Simulation summary

[PBEsol on HSE06 geometries] diamond cubic Si (space group Fd-3m), Pt on Si's site, charge +1, spin 1/2, about C3v symmetry, nucleus: Si with 3 Si at 2.35 to 2.38 Å and 1 Pt at 2.36 Å, 3.93 Å from the atom with the most spin, mean of 3 alike (remark: rough, as it's sensitive to the k-mesh; the isotropic part lacks core polarization): isotropic ²⁹Si hyperfine coupling a = -6.61 MHz, axial ²⁹Si hyperfine coupling b (A∥ = a + 2b) = -3.40 MHz